First-principles data

Formula; Symmetry; Theory; Result
orthorhombic CuPaSn2S5; Cmc21; r²SCAN+rVV10 shifted to the HSE06 gap; "a-axis refractive index at 589 nm 3.62; refractive index n_b at 589 nm 3.79; refractive index along the c axis at 589 nm 3.42"
Tl2SeO3; C2/m; r²SCAN+rVV10 shifted to the HSE06 gap; "principal index of refraction at λ = 589 nm with vibration direction 31° from c 2.23; principal refractive index at 589 nm (48° from a) 2.27; refractive index n_b at 589 nm 2.35"